Simulation summary

We ran ωB97X-D3(BJ) on gaseous Ru(allyl)2(CO)2⁻ (doublet, rearranged, anion of: bis(allyl)dicarbonylruthenium) and found that its charge on the Ru atom from Hirshfeld population analysis (HPA) is 0.28 e and its net Hirshfeld spin population at the Ru site is 0.50.
When gaseous RuOBr⁺ (singlet, cation of: bromooxoruthenium) is calculated with ωB97X-D3(BJ) (remark: a ground state's spin is unsure), the charge on the Ru atom from Hirshfeld population analysis (HPA) is 0.93 e, the charge on the O atom from Hirshfeld population analysis (HPA) is -0.04 e and the charge on the Br atom from Hirshfeld population analysis (HPA) is 0.10 e.
When gaseous Ru(cod)(CO)3⁺ (doublet, cation of: tricarbonyl(1,5-cyclooctadiene)ruthenium) is calculated with ωB97X-D3(BJ), the charge on the Ru atom from Hirshfeld population analysis (HPA) is 0.35 e, the Hirshfeld charge on the 1,5-cyclooctadiene ligand is 0.41 e, the Hirshfeld partial charge on each coordinated CO is 0.08 e, the net Hirshfeld spin population at the Ru site is 0.58, the Hirshfeld spin population on the 1,5-cyclooctadiene ligand is 0.21 and the lowest CO ligand spin population (Hirshfeld) is 0.06.
We ran ωB97X-D3(BJ) on gaseous Ru(PhEt)⁺ (doublet, cation of: (ethylbenzene)ruthenium) and found that its charge on the Ru atom from Hirshfeld population analysis (HPA) is 0.54 e, its Hirshfeld charge on the ethylbenzene ligand is 0.46 e, its net Hirshfeld spin population at the Ru site is 0.92 and its Hirshfeld spin population on the ethylbenzene ligand is 0.08.
When gaseous RuCl2(CO)3⁻ (doublet, anion of: tricarbonyldichlororuthenium) is calculated with ωB97X-D3(BJ), the charge on the Ru atom from Hirshfeld population analysis (HPA) is 0.24 e, the partial charge per Cl atom (Hirshfeld) is -0.43 e, the minimum Hirshfeld fragment charge of one carbonyl ligand is -0.13 e, the most positive Hirshfeld fragment charge of any coordinated CO is -0.10 e, the net Hirshfeld spin population at the Ru site is 0.63 and the integrated spin density on each Cl atom (Hirshfeld partitioning) is 0.05.
When gaseous Ru(CO)4(OH2)⁺ (doublet, cation of: aquatetracarbonylruthenium) is calculated with ωB97X-D3(BJ), the charge on the Ru atom from Hirshfeld population analysis (HPA) is 0.35 e, the minimum Hirshfeld fragment charge of one carbonyl ligand is 0.07 e, the most positive Hirshfeld fragment charge of any coordinated CO is 0.10 e, the Hirshfeld charge on the aqua ligand is 0.27 e, the net Hirshfeld spin population at the Ru site is 0.69 and the ρ_spin per CO ligand (Hirshfeld) is 0.07.
When gaseous RuBr2(CO)4⁻ (doublet, in loosely held pieces, anion of: dibromotetracarbonylruthenium) is calculated with ωB97X-D3(BJ), the charge on the Ru atom from Hirshfeld population analysis (HPA) is 0.22 e, the partial charge per Br atom (Hirshfeld) is -0.40 e, the net Hirshfeld spin population at the Ru site is 0.62 and the integrated spin density on each Br atom (Hirshfeld partitioning) is 0.04.
When gaseous Ru(allyl)Cl(CO)3⁺ (doublet, cation of: (allyl)tricarbonylchlororuthenium) is calculated with ωB97X-D3(BJ), the charge on the Ru atom from Hirshfeld population analysis (HPA) is 0.40 e, the net charge on the allyl group from Hirshfeld population analysis is 0.27 e, the charge on the Cl atom from Hirshfeld population analysis (HPA) is -0.14 e, the minimum Hirshfeld fragment charge of one carbonyl ligand is 0.15 e, the most positive Hirshfeld fragment charge of any coordinated CO is 0.16 e and the net Hirshfeld spin population at the Ru site is 0.55.
We ran ωB97X-D3(BJ) on gaseous RuFCl3⁺ (doublet, cation of: trichlorofluororuthenium) and found that its charge on the Ru atom from Hirshfeld population analysis (HPA) is 0.79 e, its charge on the F atom from Hirshfeld population analysis (HPA) is -0.11 e, its Hirshfeld q_min(Cl) is 0.10 e, its most positive Hirshfeld charge on a single Cl atom is 0.12 e, its net Hirshfeld spin population at the Ru site is 0.60 and its net Hirshfeld spin population at the F site is 0.06.
We ran ωB97X-D3(BJ) on gaseous Ru(C2Me2)(CO)4⁻ (doublet, in loosely held pieces, anion of: (2-butyne)tetracarbonylruthenium) and found that its charge on the Ru atom from Hirshfeld population analysis (HPA) is 0.07 e and its net Hirshfeld spin population at the Ru site is 0.34.
When gaseous RuClBr (name: bromochlororuthenium) is calculated with ωB97X-D3(BJ), the charge on the Ru atom from Hirshfeld population analysis (HPA) is 0.52 e, the charge on the Cl atom from Hirshfeld population analysis (HPA) is -0.27 e, the charge on the Br atom from Hirshfeld population analysis (HPA) is -0.25 e, the net Hirshfeld spin population at the Ru site is 3.46, the net Hirshfeld spin population at the Cl site is 0.27 and the net Hirshfeld spin population at the Br site is 0.27.
When gaseous RuF(NH2)⁻ (quartet, anion of: amidofluororuthenium) is calculated with ωB97X-D3(BJ), the charge on the Ru atom from Hirshfeld population analysis (HPA) is -0.12 e, the charge on the F atom from Hirshfeld population analysis (HPA) is -0.47 e, the Hirshfeld charge on the NH2 ligand is -0.41 e, the net Hirshfeld spin population at the Ru site is 2.75, the net Hirshfeld spin population at the F site is 0.11 and the Hirshfeld ρ_spin(NH2) is 0.14.
When gaseous RuF(CO)3⁺ (singlet, cation of: tricarbonylfluororuthenium) is calculated with ωB97X-D3(BJ), the charge on the Ru atom from Hirshfeld population analysis (HPA) is 0.69 e, the charge on the F atom from Hirshfeld population analysis (HPA) is -0.25 e, the minimum Hirshfeld fragment charge of one carbonyl ligand is 0.16 e and the most positive Hirshfeld fragment charge of any coordinated CO is 0.20 e.
When gaseous RuMe4⁻ (doublet, anion of: tetramethylruthenium) is calculated with ωB97X-D3(BJ), the charge on the Ru atom from Hirshfeld population analysis (HPA) is 0.34 e, the min. Hirshfeld charge per Me ligand is -0.40 e, the q_max (Hirshfeld, single CH3 ligand) is -0.27 e, the net Hirshfeld spin population at the Ru site is 0.80, the min. Hirshfeld spin pop., single CH3 ligand is 0.02 and the max. Hirshfeld spin population per Me ligand is 0.08.
When gaseous Ru(tBu-dad) (name: (1,4-di-tert-butyl-1,4-diazabutadiene)ruthenium) is calculated with ωB97X-D3(BJ) (remark: a ground state's spin is unsure), the charge on the Ru atom from Hirshfeld population analysis (HPA) is 0.22 e, the Hirshfeld charge on the 1,4-di-tert-butyl-1,4-diazabutadiene ligand is -0.21 e, the net Hirshfeld spin population at the Ru site is 1.43 and the Hirshfeld spin population on the 1,4-di-tert-butyl-1,4-diazabutadiene ligand is 0.57.
We ran ωB97X-D3(BJ) on gaseous RuClBr2⁻ (quintet, anion of: dibromochlororuthenium) and found that its charge on the Ru atom from Hirshfeld population analysis (HPA) is 0.26 e, its charge on the Cl atom from Hirshfeld population analysis (HPA) is -0.42 e, its partial charge per Br atom (Hirshfeld) is -0.42 e, its net Hirshfeld spin population at the Ru site is 3.27, its net Hirshfeld spin population at the Cl site is 0.24 and its integrated spin density on each Br atom (Hirshfeld partitioning) is 0.24.